Computed values

| Formula | Case | Functional | Remark | Lower bound on log₁₀(r_TiN(100)/r_SiO2) at 150 °C | Lower bound on log₁₀(r_TiN(100)/r_SiO2) at 250 °C | Lower bound on log₁₀(r_TiN(100)/r_SiO2) at 350 °C | Upper limit of the common logarithm of the ratio of the uptake rate on the (100) surface of TiN to that on SiO2 at 150 °C | Upper limit of the common logarithm of the ratio of the uptake rate on the (100) surface of TiN to that on SiO2 at 250 °C | Upper limit of the common logarithm of the ratio of the uptake rate on the (100) surface of TiN to that on SiO2 at 350 °C |
|---|---|---|---|---|---|---|---|---|---|
| bare TiN(100) against amorphous SiO2 terminated by 4.1 OH per nm² | initial uptake of bis(ethylbenzene)molybdenum after the inhibitor butanethiol (100 Pa; a layer with a one-molecule gap in each cell wherever it stays), precursor partial pressure 10 Pa | transition-state theory on rev-vdW-DF2//r2SCAN+rVV10 (no better than guessing on published processes) | this method missed its lab check on sticking probabilities; first steps on ideal surfaces, not a film's selectivity; one patch of a glass that a learned potential made; the limits are for a further step that takes 1 s or no time; the slab has a lower form; this approach missed its lab check on selectivity; uptake on SiO2 is rough; uptake on TiN(100) is rough | -34.3 | -27.8 | -23.3 | -32.0 | -23.2 | -17.3 |